Q: What does SevenNet-0 (machine-learned potential) give for Ni8GeSi7 (Pm) (+3% biaxial strain in the (100) plane)?
A: The total energy per atom referenced to zero strain is 7.171 meV atom⁻¹ and the average in-plane stress (σ$_{xx}$ + σ$_{yy}$)/2 (tensile > 0) is 3.116 GPa.